Formula; Symmetry; Method; Average electron effective mass [mₑ]
I6 Rb2 Tc1; Fm-3m, #225; r2SCAN+rVV10; 1.20